DFT results

Calculations on hexagonal Ru3Ga(0001) surface (P6_3/mmc) (slab thickness = 8.6 Å) with optB88-vdW (remark: doubtful: it includes the strain energy of another functional's geometry) yield a surface energy of 1.72 J/m2.

With DFT-PBE, we obtain for trigonal In2AlAsSb2(11-20) surface (P3m1) (slab thickness = 4.5 Å) a surface energy of 0.34 J/m2.

Calculations on the (11-20) surface of NbMoN2 (P-6m2) (7.3 Å film) with PET-MAD-S 1.6 (machine-learned potential) yield a surface energy of 1.88 J/m2.

With DFT-PBEsol, we obtain for monoclinic Si2GeN4(010) surface (P2_1/m) (slab thickness = 7.4 Å) a surface energy of 2.62 J/m2.

Calculations on the (010) surface of FeCoB2 (Pmc21) (7.8 Å film) with DFT-PBEsol yield a surface energy of 3.52 J/m2.

Calculations on monoclinic ordered W0.4Mo0.6(100) surface (C2/m) (slab thickness = 7.0 Å) with DFT-PBE (remark: doubtful: it includes the strain energy of another functional's geometry) yield a surface energy of 3.27 J/m2.

With LDA (VWN), we obtain for the (0001) surface of Ni3Sn (P63/mmc) (10.6 Å film) (remark: doubtful: it includes the strain energy of another functional's geometry) a surface energy of 1.87 J/m2.

Calculations on orthorhombic TiNb(100) surface (Cmmm) (slab thickness = 9.8 Å) with DFT-PBE yield a surface energy of 1.91 J/m2.

Calculations on monoclinic CoNiSi4(100) surface (C2/m) (slab thickness = 18.5 Å) with DFT-PBEsol yield a surface energy of 1.50 J/m2.

With SevenNet-l3i5 (machine-learned potential), we obtain for trigonal PdNi2(11-20) surface (P-3m1) (slab thickness = 5.2 Å) a surface energy of 1.84 J/m2.

Calculations on body-centered cubic W(111) surface (slab thickness = 10.9 Å) with LDA (VWN) (remark: doubtful: it includes the strain energy of another functional's geometry) yield a surface energy of 3.89 J/m2. Measurements on W (Im-3m) find a mean surface energy of 2.9 J/m² (crystal-vapour).

With DFT-r2SCAN, we obtain for monoclinic BiSb3SeTe5(010) surface (Cm) (slab thickness = 8.5 Å) (remark: doubtful: it includes the strain energy of another functional's geometry) a surface energy of 0.24 J/m2.

With MACE-MPA-0 (machine-learned potential), we obtain for the (010) surface of MgCd3O4 (Amm2) (4.3 Å film) a surface energy of 1.59 J/m2.

Calculations on tetragonal ordered Mg2Si0.5Ge0.5(101) surface (P4/mmm) (slab thickness = 10.9 Å) with DFT-r2SCAN yield a surface energy of 0.66 J/m2.

With DFT (LDA), we obtain for the (11-20) surface of Al2PAs (R3m) (5.9 Å film) (remark: doubtful: it includes the strain energy of another functional's geometry) a surface energy of 1.03 J/m2.

With DFT-PBE, we obtain for the (001) surface of Sc2AlN3 (Immm) (13.7 Å film) a surface energy of 2.60 J/m2.

With DFT (LDA), we obtain for orthorhombic ZnBi(010) surface (Pbca) (slab thickness = 7.9 Å) a surface energy of 0.25 J/m2.

Calculations on hexagonal Na6SbBi(11-20) surface (P-6m2) (slab thickness = 10.9 Å) with PBE+D3 (remark: doubtful: it includes the strain energy of another functional's geometry) yield a surface energy of 0.49 J/m2.

With DFT (LDA), we obtain for monoclinic NbVO5(010) surface (Cm) (slab thickness = 5.6 Å) (remark: doubtful: it includes the strain energy of another functional's geometry) a surface energy of 0.65 J/m2.

With PET-MAD-S 1.6 (machine-learned potential), we obtain for tetragonal W2B(101) surface (I4/mcm) (slab thickness = 3.6 Å) a surface energy of 3.41 J/m2.

With DFT-PBEsol, we obtain for the (11-20) surface of HfWVC3 (P3m1) (6.3 Å film) (remark: doubtful: it includes the strain energy of another functional's geometry) a surface energy of 3.22 J/m2.

With PET-OMat-S (machine-learned potential), we obtain for orthorhombic MnFe2Co(010) surface (Imm2) (slab thickness = 8.1 Å) a surface energy of 2.42 J/m2.

With DFT-PBEsol, we obtain for orthorhombic ordered CdS0.8Se0.2(100) surface (Imm2) (slab thickness = 4.2 Å) a surface energy of 0.34 J/m2.

Calculations on MnP-type PtSi(001) surface (slab thickness = 6.0 Å) with DFT-PBE yield a surface energy of 1.41 J/m2.